Task: estimate the DFT-r2SCAN result for Co₃Ge₂ (#187).
Answer: interband ε2 (0.5 eV) 34, interband ε2 (0.75 eV) 43, interband ε2 (1 eV) 42, interband ε2 (1.25 eV) 28, interband ε2 (1.5 eV) 24 and interband ε2 (2 eV) 20

Q: What does DFT-r2SCAN give for FePd₆Au₂ (#12)?
A: The nearest neighbours (Fe–Pd) is 2.72 Å, the nearest neighbours (Pd–Au) is 2.72 Å and the nearest neighbours (Pd–Pd) is 2.75 Å.

Task: estimate the DFT-r2SCAN result for PdAgAl₂ (#123).
Answer: volume 15.0 Å³ per atom

Q: What does DFT-r2SCAN give for Lu2Ni2In (Cmmm)?
A: The colour CIELAB (L*) is 78, the colour CIELAB (a*) is 3, the colour CIELAB (b*) is 4 and the colour CIELAB (C*) is 5.